First-principles data

## interfacial diffusion of Sn at the Cu(111)/β-Si₃N₄(0001) coincidence interface, commensurate 9:1 interface supercell, rotated 0°, Si₃N₄ strained -0.3%/-0.3%
RPBE results
remark: the same calculation in r2SCAN missed its lab check; an idealized interface
E(substitutional Sn) − E(most stable Sn state there): 0.00 eV
energy difference between the substitutional Sn–vacancy pair on Cu sites and the most stable state of Sn there: 0.21 eV
energy penalty for Sn as an interstitial or interstitialcy relative to its most stable state there: 0.40 eV